Computed values

Ru_Pd in the outermost atomic layer of Pd(111) / rev-vdW-DF2 (remark: magnetic, but relaxed without spin) / Ru z-coordinate relative to the top atoms of the clean slab (positive towards vacuum) -0.20 angstrom / Ru displacement from the ideal lattice site 0.20 angstrom / r(Ru–nearest Pd) 2.61 angstrom / net charge on ruthenium (Bader partitioning) 0.29 e / maximum host-atom displacement 0.05 angstrom
stepped Rh(211) with one Rh atom at a depth of 4.5 Å replaced by Ru / rev-vdW-DF2 / Ru z-coordinate relative to the top atoms of the clean slab (positive towards vacuum) -4.54 angstrom / Ru displacement from the ideal lattice site 0.01 angstrom / r(Ru–nearest Rh) 2.66 angstrom / net charge on ruthenium (Bader partitioning) 0.21 e / maximum host-atom displacement 0.02 angstrom
substitutional Ru impurity at a lattice site 0.7 Å beneath the (111) surface of Mo / rev-vdW-DF2 / Ru z-coordinate relative to the top atoms of the clean slab (positive towards vacuum) -0.85 angstrom / Ru displacement from the ideal lattice site 0.12 angstrom / r(Ru–nearest Mo) 2.56 angstrom / net charge on ruthenium (Bader partitioning) -0.82 e / maximum host-atom displacement 0.06 angstrom
Ni/Si-terminated NiSi(111) slab with Ru substituted for one of its top-layer Si atoms, axes b < a < c, Ru relaxes off the site / rev-vdW-DF2 (remark: a whole plane shifted sideways, so it may depend on the slab's size; metastable, as a structure with a displaced host atom lies lower) / Ru z-coordinate relative to the top atoms of the clean slab (positive towards vacuum) -0.15 angstrom / Ru displacement from the ideal lattice site 0.82 angstrom / r(Ru–nearest Si) 2.32 angstrom / r(Ru–nearest Ni) 2.46 angstrom / net charge on ruthenium (Bader partitioning) -0.50 e / maximum host-atom displacement 1.27 angstrom
substitutional Ru impurity at a lattice site 4.6 Å beneath the (110) surface of Nb / rev-vdW-DF2 / Ru z-coordinate relative to the top atoms of the clean slab (positive towards vacuum) -4.62 angstrom / Ru displacement from the ideal lattice site 0.04 angstrom / r(Ru–nearest Nb) 2.77 angstrom / net charge on ruthenium (Bader partitioning) -1.25 e / maximum host-atom displacement 0.09 angstrom
Ru in place of one Ir atom 2.2 Å below the stepped Ir(211) surface / rev-vdW-DF2 / Ru z-coordinate relative to the top atoms of the clean slab (positive towards vacuum) -2.23 angstrom / Ru displacement from the ideal lattice site 0.02 angstrom / r(Ru–nearest Ir) 2.60 angstrom / net charge on ruthenium (Bader partitioning) 0.36 e / maximum host-atom displacement 0.02 angstrom
substitutional Ru impurity at a lattice site 1.5 Å beneath the (100) surface of W / rev-vdW-DF2 / Ru z-coordinate relative to the top atoms of the clean slab (positive towards vacuum) -1.41 angstrom / Ru displacement from the ideal lattice site 0.16 angstrom / r(Ru–nearest W) 2.50 angstrom / net charge on ruthenium (Bader partitioning) -0.64 e / maximum host-atom displacement 0.11 angstrom
Ru_Ni in FM Ni(111) (site depth 4.0 Å) / rev-vdW-DF2 / Ru z-coordinate relative to the top atoms of the clean slab (positive towards vacuum) -3.98 angstrom / Ru displacement from the ideal lattice site 0.03 angstrom / r(Ru–nearest Ni) 2.48 angstrom / net charge on ruthenium (Bader partitioning) -0.03 e / change in the slab's magnetic moment -0.1 μB / maximum host-atom displacement 0.07 angstrom
Ru in place of one Si atom in the top plane of the Co/Si-terminated CoSi(100) surface / rev-vdW-DF2 / Ru z-coordinate relative to the top atoms of the clean slab (positive towards vacuum) 0.13 angstrom / Ru displacement from the ideal lattice site 0.22 angstrom / r(Ru–nearest Co) 2.38 angstrom / r(Ru–nearest Si) 2.59 angstrom / net charge on ruthenium (Bader partitioning) -0.15 e / maximum host-atom displacement 0.08 angstrom
single Ru_Al defect 2.8 Å beneath the Al-terminated RuAl(100) surface / rev-vdW-DF2 (remark: magnetic, but relaxed without spin) / Ru z-coordinate relative to the top atoms of the clean slab (positive towards vacuum) -2.88 angstrom / Ru displacement from the ideal lattice site 0.07 angstrom / r(Ru–Ru) to the nearest neighbouring Ru atom 2.56 angstrom / r(Ru–nearest Al) 2.89 angstrom / net charge on ruthenium (Bader partitioning) -0.10 e / maximum host-atom displacement 0.05 angstrom
one ruthenium atom incorporated on the zirconium sublattice of ZrSi2 at 4.3 Å below the silicon-terminated (021) face, axes c < a < b / rev-vdW-DF2 / Ru z-coordinate relative to the top atoms of the clean slab (positive towards vacuum) -4.52 angstrom / Ru displacement from the ideal lattice site 0.40 angstrom / r(Ru–nearest Si) 2.54 angstrom / net charge on ruthenium (Bader partitioning) -0.56 e / maximum host-atom displacement 0.24 angstrom
Si-terminated hexagonal MoSi2(10-11) with one Mo atom 4.6 Å below the surface replaced by Ru / rev-vdW-DF2 / Ru z-coordinate relative to the top atoms of the clean slab (positive towards vacuum) -4.61 angstrom / Ru displacement from the ideal lattice site 0.07 angstrom / r(Ru–nearest Si) 2.54 angstrom / net charge on ruthenium (Bader partitioning) -0.63 e / maximum host-atom displacement 0.08 angstrom